First-principles data

1. AlAsO4(0001) [P3121]/Sr3V2O8(0001) [R-3m] interface: r2SCAN+rVV10 with HSE06 band edges valence band offset (AlAsO4 relative to Sr3V2O8) -0.90 eV, conduction band offset (AlAsO4 relative to Sr3V2O8) 0.10 eV
2. CuNbO3(110) [C2/m]/CdS(10-10) [P63mc] interface: r2SCAN+rVV10 with HSE06 band edges valence band offset (CuNbO3 relative to CdS) -0.05 eV, conduction band offset (CuNbO3 relative to CdS) 0.00 eV
3. P63mc ZnO(11-20) on F-43m ZnS(100): r2SCAN+rVV10 (remark: this method missed its lab check) valence band offset (ZnO relative to ZnS) 0.00 eV, conduction band offset (ZnO relative to ZnS) -1.50 eV [expt.: the interface of ZnS with ZnO: valence band offset = 1.7 eV (ZnS's edge is the higher, film, 298 K, UPS), conduction band offset = 2.15 eV (ZnS's edge is the higher, film, 298 K, derived from measured valence offset and bandgap difference, UPS plus bandgaps)]
4. SrMg2As2(0001) [P-3m1]/Ga2AsP(100) [P-4m2] [zincblende (110)] interface: r2SCAN+rVV10 with HSE06 band edges valence band offset (SrMg2As2 relative to Ga2AsP) -0.32 eV, conduction band offset (SrMg2As2 relative to Ga2AsP) -0.22 eV
5. Al2O3(100) [C2/m]/ZnS(110) [F-43m] interface: r2SCAN+rVV10 with HSE06 band edges valence band offset (Al2O3 relative to ZnS) -1.16 eV, conduction band offset (Al2O3 relative to ZnS) 2.08 eV
6. Cmc21 Gd3GaO6(110) on P4/nmm BiOF(001): r2SCAN+rVV10 with HSE06 band edges (remark: 4f levels left out) valence band offset (Gd3GaO6 relative to BiOF) 0.71 eV
7. PbF2(111) [Fm-3m]/ThOTe(001) [P4/nmm] interface: r2SCAN+rVV10 with HSE06 band edges valence band offset (PbF2 relative to ThOTe) -3.11 eV
8. FeAs2(101) [Pnnm]/AlInP2(100) [P-4m2] [zincblende (110)] interface: r2SCAN+rVV10 with HSE06 band edges valence band offset (FeAs2 relative to AlInP2) 0.30 eV, conduction band offset (FeAs2 relative to AlInP2) -0.56 eV